Cs3EuO6Sb2 in P-3m1, #164, 151Eu Mössbauer spectrum by r2SCAN => isomer shift against EuF3 (Eu) 0.0 mm/s
O24P6Ta3Ti in P1, #1 by r2SCAN+U shifted to the HSE06 gap => refractive index at 589 nm (at 18° from b) 1.81, refractive index at 589 nm (at 37° from c) 1.86, refractive index at 589 nm (at 29° from a) 1.92
F7Na3Rh in Cm, #8 by r2SCAN => Curie temperature 1.8 K, mean field temperature 2.3 K, Curie Weiss temperature 2.3 K, magnon bandwidth 1.8 meV, spin wave stiffness 6.2 meV Å², exchange stiffness 0.02 pJ/m
Fr2K4Fe2O5 in C2/m by HSE06 => calculated least direct gap 3.03 eV, calculated band gap with spin-orbit coupling 2.62 eV
Al4Ge4La3 in C2/m, #12 by r2SCAN => interband ε2 (3 eV) 16, interband ε2 (5 eV) 8.3
Cs3Ga3O16V4 in P-1, #2 by r2SCAN => mean Bader basin volume (Cs) 35.0 Å³, mean Bader basin volume (Ga) 7.1 Å³, mean Bader basin volume (V) 7.7 Å³, mean Bader basin volume (O) 16.3 Å³
C6H7ClN2O3 in P21/c, #14 by r2SCAN+rVV10 => energy above hull 419 meV/atom, cohesive energy 4.56 eV/atom, density 1.69 g/cm³
Pd2Se3 in Cmcm, #63 by r2SCAN+rVV10 => formation energy -0.32 eV/atom